Computed values

ωB97M-V//ωB97X-D3(BJ) run on gas-phase dissociative ionization e⁻ + Ge(O)Me2 → GeMe2 + O⁺ + 2 e⁻ (remark: not checked against measurements; a structure keeps a stray imaginary mode) finished: thermochemical threshold energy at 0 K = 18.45 eV
r²SCAN-D4//ωB97X-D3(BJ) run on gas-phase ion-pair formation e⁻ + SnCl2(OiPr) → SnCl2⁻ + OiPr⁺ (rearranged) + e⁻ (remark: not checked against measurements) finished: thermochemical threshold energy at 0 K = 5.47 eV
r²SCAN-D4//ωB97X-D3(BJ) run on dissociative electron attachment to gas-phase IrOCl4 yielding O⁻ and IrCl4 (remark: not checked against measurements) finished: thermochemical threshold energy at 0 K = 1.82 eV
B2GP-PLYP-D3(BJ)//ωB97X-D3(BJ) run on the gas-phase dissociative ionization e⁻ + HfF3(NH2) → HfF2(NH2)⁺ + F + 2 e⁻ (remark: not checked against measurements) finished: thermochemical threshold energy at 0 K = 14.09 eV
CCSD(T)//ωB97X-D3(BJ) run on the gas-phase dissociative ionization e⁻ + CClI → CCl + I⁺ + 2 e⁻ finished: thermochemical threshold energy at 0 K = 12.15 eV
r²SCAN-D4//ωB97X-D3(BJ) run on gas-phase dissociative ionization e⁻ + GaHMe2 → GaMe2⁺ + H + 2 e⁻ (remark: not checked against measurements) finished: thermochemical threshold energy at 0 K = 9.32 eV
B2GP-PLYP-D3(BJ)//ωB97X-D3(BJ) run on gas-phase dissociative ionization e⁻ + BMe(NH2)2 → BMe(NH2) + NH2⁺ + 2 e⁻ (remark: not checked against measurements) finished: thermochemical threshold energy at 0 K = 16.47 eV
ωB97M-V//ωB97X-D3(BJ) run on gas-phase dissociative ionization e⁻ + Me-amd → CH3NCNCH3 + CH3⁺ + 2 e⁻, parent molecule: the neutral radical of the N,N'-dimethylacetamidinato ligand (remark: not checked against measurements) finished: thermochemical threshold energy at 0 K = 10.89 eV
CCSD(T)//ωB97X-D3(BJ) run on dissociative electron attachment to gas-phase IrBr4 yielding Br⁻ and IrBr3 (remark: not checked against measurements; a ground state's spin is unsure) finished: thermochemical threshold energy at 0 K = -1.51 eV
B2GP-PLYP-D3(BJ)//ωB97X-D3(BJ) run on gas-phase dissociative ionization e⁻ + GaMeI → GaI + CH3⁺ + 2 e⁻ (remark: not checked against measurements) finished: thermochemical threshold energy at 0 K = 10.67 eV
r²SCAN-D4//ωB97X-D3(BJ) run on gas-phase ion-pair formation e⁻ + Hf(SiMe3)(OMe)3 → Hf(OMe)3⁺ + SiMe3⁻ + e⁻ (remark: not checked against measurements) finished: thermochemical threshold energy at 0 K = 7.89 eV
ωB97M-V//ωB97X-D3(BJ) run on the gas-phase dissociative ionization e⁻ + InH2Me → InH2 + CH3⁺ + 2 e⁻ (remark: not checked against measurements) finished: thermochemical threshold energy at 0 K = 12.49 eV
PBE0-D3(BJ)//ωB97X-D3(BJ) run on gas-phase dissociative ionization e⁻ + Mg(OEt)2 → Mg(OEt)⁺ + OEt + 2 e⁻ (remark: not checked against measurements; a structure keeps a stray imaginary mode) finished: thermochemical threshold energy at 0 K = 11.07 eV
ωB97M-V//ωB97X-D3(BJ) run on gas-phase dissociative electron attachment e⁻ + SiMe(NHMe) → SiMe + NHMe⁻ (remark: not checked against measurements) finished: thermochemical threshold energy at 0 K = 3.96 eV
CCSD(T)//ωB97X-D3(BJ) run on gas-phase dissociative ionization e⁻ + MoMe(CO) → MoMe⁺ + CO + 2 e⁻ (remark: not checked against measurements) finished: thermochemical threshold energy at 0 K = 8.28 eV
r²SCAN-D4//ωB97X-D3(BJ) run on gas-phase dissociative electron attachment e⁻ + PH(NHMe)2 → PH(NHMe) + NHMe⁻ (remark: not checked against measurements) finished: thermochemical threshold energy at 0 K = 2.58 eV
r²SCAN-D4//ωB97X-D3(BJ) run on gas-phase dissociative ionization e⁻ + SiF(OEt) → SiF⁺ + OEt + 2 e⁻ (remark: not checked against measurements; a structure keeps a stray imaginary mode) finished: thermochemical threshold energy at 0 K = 12.28 eV
CCSD(T)//ωB97X-D3(BJ) run on electron-induced dipolar dissociation of gaseous TaF3(OH) into F⁻ and TaF2(OH)⁺ (remark: not checked against measurements) finished: thermochemical threshold energy at 0 K = 9.87 eV
B2GP-PLYP-D3(BJ)//ωB97X-D3(BJ) run on gas-phase dissociative electron attachment e⁻ + Zr(tBu)Cl3 → ZrCl3⁻ + tBu (remark: not checked against measurements; a ground state's spin is unsure; spin-contaminated) finished: thermochemical threshold energy at 0 K = 1.45 eV
PBE0-D3(BJ)//ωB97X-D3(BJ) run on the gas-phase ion-pair formation e⁻ + MoH2Cl → MoH2⁺ (rearranged) + Cl⁻ + e⁻ (remark: not checked against measurements) finished: thermochemical threshold energy at 0 K = 7.51 eV
B2GP-PLYP-D3(BJ)//ωB97X-D3(BJ) run on gas-phase dissociative ionization e⁻ + Mo(CO)4(NMe3) → Mo(CO)4 + NMe3⁺ + 2 e⁻ (remark: not checked against measurements) finished: thermochemical threshold energy at 0 K = 9.34 eV
r²SCAN-D4//ωB97X-D3(BJ) run on gas-phase dissociative electron attachment e⁻ + Hf(MeCp)(NMe2)2 → Hf(NMe2)2 + MeCp⁻ (remark: not checked against measurements) finished: thermochemical threshold energy at 0 K = 2.80 eV
B2GP-PLYP-D3(BJ)//ωB97X-D3(BJ) run on the gas-phase dissociative ionization e⁻ + CFCl3 → CCl3 + F⁺ + 2 e⁻ (remark: this method's mean absolute error is over its lab check's limit) finished: thermochemical threshold energy at 0 K = 21.75 eV
r²SCAN-D4//ωB97X-D3(BJ) run on the gas-phase dissociative electron attachment e⁻ + SnMe3Ph → SnMe2Ph + CH3⁻ (remark: not checked against measurements) finished: thermochemical threshold energy at 0 K = 2.78 eV